DFT results

Calculations on KPbTiCl6 [Cc] with r²SCAN+U+rVV10 shifted to the HSE06 gap yield a refractive index at long wavelengths of 1.92, an electronic permittivity of 3.68, a refractive index at 589 nm of 1.97, a birefringence at long wavelengths of 0.077, a birefringence at 589 nm of 0.090 and a Abbe number of 21.